First-principles data

Task: estimate the r2SCAN meta-GGA result for HfTi5Ru4 (P4/mmm).
Answer: DOS at E$_{F}$ 0.45 per eV per atom

Task: estimate the r2SCAN shifted to the HSE06 gap result for AgZn(SeO4)2 (C2/m).
Answer: static refractive index n(0) 2.03, high-frequency dielectric constant ε$_{∞}$ 4.12, n(589 nm) 2.45, birefringence Δn at long wavelengths 0.200, birefringence at 589 nm 0.475 and threshold energy for direct absorption of 1 per micrometer 1.98 eV

Q: What does r2SCAN meta-GGA give for CuVS3 (Pnma)?
A: The Pugh ratio (K/G) is 2.02, the compressional wave velocity is 4.65 km/s, the transverse speed of sound is 2.54 km/s, the v$_{m}$ is 2.83 km/s, the T$_{Debye}$ is 322 K and the amorphous limit of the lattice thermal conductivity is 0.79 W/mK.

Q: What does r2SCAN+U give for CsPuF5 (C2/c)?
A: The 5p orbital population per Cs atom (occupied states) is 6.0, the mean energy of the filled cesium 5p states measured from the valence band edge is -5.81 eV, the 6d orbital population per Pu atom (occupied states) is 1.1, the mean energy of the filled plutonium 6d states measured from the valence band edge is -3.72 eV, the 5f orbital population per Pu atom (occupied states) is 4.6 and the mean energy of the filled plutonium 5f states measured from the valence band edge is -1.22 eV.